LiHfIrSn in F-43m; DFT-PBEsol; incompressibility 158 GPa
CdZn5SSe5 in Pm; MACE-MPA-0+D3(BJ) (machine-learned potential); incompressibility 63 GPa
Sc3Ni2Zn in P4/mmm; hybrid DFT (HSE06); incompressibility 99 GPa
Ti2ZnSn in I4/mmm; DFT-PBEsol; incompressibility 121 GPa
ordered LuW0.5Mo0.5 in P4mm; DFT-PBEsol; incompressibility 94 GPa
MnRhCoSi in F-43m; hybrid DFT (HSE06); incompressibility 186 GPa
NbPt2 in I4/mmm; MACE-MPA-0 (machine-learned potential); incompressibility 244 GPa
Rb4AuI2Cl in P2/m; MACE-MPA-0+D3(BJ) (machine-learned potential); incompressibility 14 GPa